Simulation summary

Within transition-state theory on r²SCAN+rVV10, the reaction Ru(tmm)(CO)3 → Ru(tmm)(CO)2* + CO (Ru(tmm)(CO)3 = tricarbonyl(trimethylenemethane)ruthenium) at a full inhibitor layer of acetic acid (bound by AcOH + OH* → C2H3O2* + H2O; 3.4 per nm²) on amorphous SiO2 with 4.1 OH per nm² (1.45 nm² cell, gas at 10 Pa) (remark: not checked against measurements; from a constrained structure, not a true saddle; one patch of a glass that a learned potential made; the constraint may raise the top; the slab has a lower form; with estimated vibrations) is found to have a log10(ν / s⁻¹) of the reaction out of the adsorbed state at 250 °C of 11.9 and a log10 k_fwd (k_fwd in s⁻¹, adsorbed reactant) at 250 °C of -7.6.